{"compound": "Si-Br bond breaking on halogen-etched silicon with H2O as the attacking species (Si(SiH3)3-Br cluster, aq.)", "system": "model with 3 extra explicit waters, reacting associatively in pure water", "method": "ωB97M-V/C-PCM//B3LYP-D4", "remark": "this method missed its lab check; rough, as its top isn't a saddle", "Gibbs energy barrier at 25 °C (largest rise from the reactants or any minimum reached first) [kJ/mol]": 27.6, "log10 of the Eyring rate per bond in s⁻¹ (25 °C, in pure water)": 8.0}
{"compound": "the aqueous oxidation of the Ge-Si bond of GeH(SiH3)F-SiH3 (a cluster model of SiGe) by HO2⁻", "system": "3 further explicit waters, etchant at 1 mol/L, an alternative to the lowest path found, multistep oxidation", "method": "LC-ωPBE-D3(BJ)/SMD//B3LYP-D4", "remark": "this method missed its lab check; ωB97M-V's barriers for Ge and SiGe are far above those from measured etch rates", "Gibbs energy barrier at 25 °C (largest rise from the reactants or any minimum reached first) [kJ/mol]": 70.5}
{"compound": "aqueous cleavage of the In-O bond of In(OH)2(H2O)-OZn(OH)(H2O)2 (a cluster model of an oxide of In, Ga, Zn or Sn, such as IGZO or ITO) by HCl", "system": "reactants plus 3 explicit H2O, preformed etchant complex conc. 1 M, incoming group attaches to the metal first", "method": "LC-ωPBE-D3(BJ)/SMD//B3LYP-D4", "remark": "this method missed its lab check; the metal has fewer neighbors than in many solids, so may react far more easily than its film; the metal may hold too few waters; ωB97M-V's barriers on metals are below measured ones; forms with a further bridge, which can be much lower, were left out", "Gibbs energy barrier at 25 °C (largest rise from the reactants or any minimum reached first) [kJ/mol]": 27.3, "log10 of the Eyring rate per bond in s⁻¹ (25 °C, 1 mol/L of preassociated etchant)": 8.0}
{"compound": "aqueous oxidation of the Ge-H bond of GeH(GeH3)2-H (a cluster model of germanium) by H2O2 with F⁻", "system": "3 additional explicit water molecules, 1 M preassociated etchant, single-step oxidation", "method": "ωB97M-V/SMD//B3LYP-D4", "remark": "this method missed its lab check; B3LYP-D4 and ωB97M-V disagree, so the saddle may be misplaced; probably too high, as this functional overestimates saddles with a long O-O bond; ωB97M-V's barriers for Ge and SiGe are far above those from measured etch rates", "Gibbs energy barrier at 25 °C (largest rise from the reactants or any minimum reached first) [kJ/mol]": 161.1, "log10 of the Eyring rate per bond in s⁻¹ (25 °C, 1 mol/L of preassociated etchant)": -15.4}
{"compound": "SiON wet-etch step in which HF2⁻ cleaves the Si-O bond of the model cluster Si(NH2)(OH)2-OSiH3 in water", "system": "extra explicit waters: 3, etchant: 1 M, mechanism: associative, path: alternative to the lowest found", "method": "ωB97M-V/SMD//B3LYP-D4", "remark": "this method missed its lab check", "Gibbs energy barrier at 25 °C (largest rise from the reactants or any minimum reached first) [kJ/mol]": 72.8}
{"compound": "aqueous oxidation of the Si-Ge bond of SiH-Ge at a corner of a ten-atom cage cut from silicon and capped with H, as on a (111) face, with Si elsewhere (a cluster model of SiGe) by H2O2", "system": "etchant conc. 1 M, 3 added explicit waters, alternate to the lowest path located, single-step oxidation mechanism", "method": "PBE0-D3(BJ)/SMD//B3LYP-D4", "remark": "this method missed its lab check; ωB97M-V's barriers for Ge and SiGe are far above those from measured etch rates", "Gibbs energy barrier at 25 °C (largest rise from the reactants or any minimum reached first) [kJ/mol]": 123.0}
{"compound": "the aqueous cleavage of the Si-N bond of Si(NH2)(OH)2-NH2 (a cluster model of silicon nitride) by HF2⁻", "system": "3 further explicit waters, etchant at 1 mol/L, associative path", "method": "DLPNO-CCSD(T)/CBS//B3LYP-D4 plus ωB97M-V/SMD solvation", "remark": "this method missed its lab check; ωB97M-V's Si-N barriers are far below those from measured etch rates", "Gibbs energy barrier at 25 °C (largest rise from the reactants or any minimum reached first) [kJ/mol]": 44.6, "log10 of the Eyring rate per bond in s⁻¹ (25 °C, 1 mol/L of etchant)": 5.0}
{"compound": "Si–O bond-breaking reaction in the etching of SiO2 by aqueous HF2⁻ with NH4⁺, modeled by the Si(OSiH3)3-OH cluster", "system": "1 M pre-complexed etchant, +3 explicit H2O, associative route", "method": "LC-ωPBE-D3(BJ)/SMD//B3LYP-D4", "remark": "this method missed its lab check", "Gibbs energy barrier at 25 °C (largest rise from the reactants or any minimum reached first) [kJ/mol]": 56.2, "log10 of the Eyring rate per bond in s⁻¹ (25 °C, 1 mol/L of preassociated etchant)": 2.9}
{"compound": "aqueous silicon oxynitride etch step in which water breaks the Si-N bond of the model cluster Si(OSiH3)2(NH2)-NHSiH3 with the help of H3PO4", "system": "explicit solvation by 3 further H2O, 1 mol dm⁻³ etchant, by an associative mechanism", "method": "LC-ωPBE-D3(BJ)/SMD//B3LYP-D4", "remark": "this method missed its lab check; probably overstates the barrier, as another protonated group would leave first; ωB97M-V's Si-N barriers are far below those from measured etch rates", "Gibbs energy barrier at 25 °C (largest rise from the reactants or any minimum reached first) [kJ/mol]": 38.5, "log10 of the Eyring rate per bond in s⁻¹ (25 °C, 1 mol/L of etchant)": 6.0}
{"compound": "the aqueous cleavage of the Si-O bond of SiH(OH)2-OSiH3 (a cluster model of hydrogen silsesquioxane) by HF with H3O⁺", "system": "3 further explicit waters, etchant at 1 mol/L, its parts already together, an alternative to the lowest path found, associative path", "method": "DLPNO-CCSD(T)/CBS//B3LYP-D4 plus ωB97M-V/SMD solvation", "remark": "this method missed its lab check", "Gibbs energy barrier at 25 °C (largest rise from the reactants or any minimum reached first) [kJ/mol]": 71.4}
{"compound": "the aqueous cleavage of the Ge-Sn bond of GeF3-SnH3 (a cluster model of GeSn) by F⁻", "system": "3 further explicit waters, etchant at 1 mol/L, an alternative to the lowest path found, associative path", "method": "ωB97M-V/SMD//B3LYP-D4", "remark": "this method missed its lab check; rough, as a constrained structure stands in for a saddle", "Gibbs energy barrier at 25 °C (largest rise from the reactants or any minimum reached first) [kJ/mol]": 121.0}
{"compound": "aqueous cleavage of the Si-N bond of Si(NH2)2-NH in the ring Si(NH2)2NH(SiH2NH) (a cluster model of silicon nitride) by F⁻", "system": "explicit solvation by 3 further H2O, 1 mol dm⁻³ etchant, by an associative mechanism", "method": "ωB97M-V/SMD//B3LYP-D4", "remark": "this method missed its lab check; ωB97M-V's Si-N barriers are far below those from measured etch rates", "Gibbs energy barrier at 25 °C (largest rise from the reactants or any minimum reached first) [kJ/mol]": 54.7, "log10 of the Eyring rate per bond in s⁻¹ (25 °C, 1 mol/L of etchant)": 3.2, "log10 of the second-order Eyring rate constant per bond in L mol⁻¹ s⁻¹ (25 °C, dilute limit)": 3.2}
{"compound": "aqueous cleavage of the Si-N bond of SiF3-N(SiH3)2 (a cluster model of silicon nitride) by HO2⁻ (keeping its O-O bond)", "system": "explicit solvation by 3 further H2O, 1 mol dm⁻³ etchant, by an associative mechanism", "method": "ωB97M-V/C-PCM//B3LYP-D4", "remark": "this method missed its lab check; ωB97M-V's Si-N barriers are far below those from measured etch rates", "Gibbs energy barrier at 25 °C (largest rise from the reactants or any minimum reached first, even off the path) [kJ/mol]": 78.9, "log10 of the Eyring rate per bond in s⁻¹ (25 °C, 1 mol/L of etchant)": -1.0}
{"compound": "aqueous oxidation of the Si-Si bond of SiH2(OH)-Si(SiH3)2GeH3 (a cluster model of SiGe) by peracetic acid", "system": "etchant conc. 1 M, 3 added explicit waters, alternate to the lowest path located, single-step oxidation mechanism", "method": "r2SCAN-D4/SMD//B3LYP-D4", "remark": "this method missed its lab check", "Gibbs energy barrier at 25 °C (largest rise from the reactants or any minimum reached first) [kJ/mol]": 54.7}
{"compound": "aqueous cleavage of the Si-Si bond of Si(SiH3)(NH2)(OH)-SiH3 (a cluster model of silicon with nitrogen) by OH⁻", "system": "explicit solvation by 3 further H2O, 1 mol dm⁻³ etchant, by an associative mechanism", "method": "PBE0-D3(BJ)/SMD//B3LYP-D4", "remark": "this method missed its lab check", "Gibbs energy barrier at 25 °C (largest rise from the reactants or any minimum reached first) [kJ/mol]": 52.8, "log10 of the Eyring rate per bond in s⁻¹ (25 °C, 1 mol/L of etchant)": 3.5}
{"compound": "the aqueous cleavage of the Si-O bond of SiF-O at a corner of the cage Si4O6, whose other corners bear H (a cluster model of SiO2) by H3PO4", "system": "3 further explicit waters, etchant at 1 mol/L, associative path", "method": "ωB97M-V/C-PCM//B3LYP-D4", "remark": "this method missed its lab check", "Gibbs energy barrier at 25 °C (largest rise from the reactants or any minimum reached first) [kJ/mol]": 39.8, "log10 of the Eyring rate per bond in s⁻¹ (25 °C, 1 mol/L of etchant)": 5.8}
{"compound": "the aqueous cleavage of the Si-N bond of Si(NH2)2(OH)-NHSiH3 (a cluster model of silicon nitride) by water (helped by acetic acid)", "system": "3 further explicit waters, etchant at 1 mol/L, an alternative to the lowest path found, associative path", "method": "ωB97M-V/SMD//B3LYP-D4", "remark": "this method missed its lab check; ωB97M-V's Si-N barriers are far below those from measured etch rates", "Gibbs energy barrier at 25 °C (largest rise from the reactants or any minimum reached first) [kJ/mol]": 63.4}
{"compound": "reaction of the silicon oxynitride model cluster Si(OSiH3)3-NHSiH3 with HF in water to break the Si–N bond", "system": "explicit solvation by 3 further H2O, 1 mol dm⁻³ etchant, by an associative mechanism", "method": "LC-ωPBE-D3(BJ)/SMD//B3LYP-D4", "remark": "this method missed its lab check; ωB97M-V's Si-N barriers are far below those from measured etch rates", "Gibbs energy barrier at 25 °C (largest rise from the reactants or any minimum reached first) [kJ/mol]": 59.8, "log10 of the Eyring rate per bond in s⁻¹ (25 °C, 1 mol/L of etchant)": 2.3}
{"compound": "the aqueous cleavage of the Si-N bond of Si(OH)3-NHSiH3 (a cluster model of silicon nitride) by F⁻", "system": "no further explicit waters, etchant at 1 mol/L, associative path", "method": "ωB97M-V/SMD//B3LYP-D4", "remark": "this method missed its lab check; with so few waters the separated reactants lie too high, so the etchant seems too reactive; ωB97M-V's Si-N barriers are far below those from measured etch rates", "Gibbs energy barrier at 25 °C (largest rise from the reactants or any minimum reached first) [kJ/mol]": 79.8, "log10 of the Eyring rate per bond in s⁻¹ (25 °C, 1 mol/L of etchant)": -1.2, "log10 of the second-order Eyring rate constant per bond in L mol⁻¹ s⁻¹ (25 °C, dilute limit)": 7.4}
{"compound": "splitting of the silicon–oxygen bond in Si(OH)3-OH by an F⁻ ion in water", "system": "explicit solvation by 3 further H2O, 1 mol dm⁻³ etchant, by an associative mechanism", "method": "DLPNO-CCSD(T)/CBS//B3LYP-D4 plus ωB97M-V/SMD solvation", "remark": "this method missed its lab check", "Gibbs energy barrier at 25 °C (largest rise from the reactants or any minimum reached first) [kJ/mol]": 78.6, "log10 of the Eyring rate per bond in s⁻¹ (25 °C, 1 mol/L of etchant)": -1.0}
{"compound": "the aqueous cleavage of the Si-N bond of Si(OH)3-NHSiH3 (a cluster model of silicon nitride) by water (helped by F⁻)", "system": "3 further explicit waters, etchant at 1 mol/L, an alternative to the lowest path found, associative path", "method": "r2SCAN-D4/SMD//B3LYP-D4", "remark": "this method missed its lab check; ωB97M-V's Si-N barriers are far below those from measured etch rates", "Gibbs energy barrier at 25 °C (largest rise from the reactants or any minimum reached first) [kJ/mol]": 81.0}
{"compound": "water-induced Ge–Ge bond scission in the GeH2(GeH3)-GeH3 cluster model of germanium in aqueous solution", "system": "in neat water with 3 additional explicit waters, direct route without adduct formation", "method": "LC-ωPBE-D3(BJ)/SMD//B3LYP-D4", "remark": "this method missed its lab check; rough, as its top isn't a saddle; ωB97M-V's barriers for Ge and SiGe are far above those from measured etch rates", "Gibbs energy barrier at 25 °C (largest rise from the reactants or any minimum reached first) [kJ/mol]": 185.7, "log10 of the Eyring rate per bond in s⁻¹ (25 °C, in pure water)": -19.7}
{"compound": "Si-Si bond cleavage in Si(SiH3)(OH)2-SiH3 (a cluster model of silicon) by HF in aqueous solution", "system": "explicit solvation by 3 further H2O, 1 mol dm⁻³ etchant, by an associative mechanism", "method": "PBE0-D3(BJ)/SMD//B3LYP-D4", "remark": "this method missed its lab check", "Gibbs energy barrier at 25 °C (largest rise from the reactants or any minimum reached first) [kJ/mol]": 73.2, "log10 of the Eyring rate per bond in s⁻¹ (25 °C, 1 mol/L of etchant)": 0.0}
{"compound": "cleavage of the Ge-H bond in GeF3-H by aqueous F⁻", "system": "extra explicit H2O: 3, etchant: 1 M, path: second alternative to the lowest found, mechanism: associative", "method": "ωB97M-V/SMD//B3LYP-D4", "remark": "this method missed its lab check; rough, as a constrained structure stands in for a saddle; ωB97M-V's barriers for Ge and SiGe are far above those from measured etch rates", "Gibbs energy barrier at 25 °C (largest rise from the reactants or any minimum reached first) [kJ/mol]": 98.9}